Simulation summary

1. Ti$_5$CuP$_3$ (Amm2, orthorhombic): r2SCAN density 5.18 g/cm³, energy above competing phases 36 meV/atom, states at Fermi level 0.46 per eV per atom
2. AlB2-type ZrB2 (P6/mmm): r2SCAN bulk modulus 243 GPa [experiment: bulk modulus 218 GPa]
3. Hg(SCN)Cl (Pnma, orthorhombic): r2SCAN+D4 density 4.52 g/cm³, energy above competing phases 265 meV/atom
4. H5P3O5Cl4 (P1): r2SCAN+D3 energy of formation -1.18 eV per atom
5. Li$_3$Fe$_5$S$_8$ (P$\bar{4}$, tetragonal): r2SCAN density 2.97 g/cm³, cohesive energy 4.07 eV/atom
6. Cs$_2$S$_2$O$_3$·H$_2$O (C2/m, monoclinic): r2SCAN+rVV10 energy of formation -1.54 eV per atom
7. AlSeBr (Pca2$_1$, orthorhombic): HSE06+D3 theoretical band gap 4.60 eV
8. CuHgTeBr (Pmma, orthorhombic): r2SCAN+rVV10 density 6.86 g/cm³, energy above competing phases 30 meV/atom, cohesive energy 2.49 eV/atom